First-principles data

Crystal & Symmetry & System & Functional & Remark & Result \\
\hline
LaCrGe₃ & No. 194 & spin-paired calculation & LDA (VWN) & - & electronic density of states near the Fermi level (within about 0.4 eV) 0.662 states/eV per atom \\
cubic CaTiO₃ & - & - & DFT-LDA & doubtful & harmonic average of the effective mass of holes over crystal directions 1.366 m_e \\
AlBN2 & Pmc21 & +2% uniaxial strain along [100] & GW (G0W0@PBE) & - & computed minimum vertical band gap 6.067 eV \\
HfZrO4 & P-4m2 & +1% biaxial strain in the (110) plane, other dimensions held & PBE0 & - & computed minimum vertical band gap 6.684 eV \\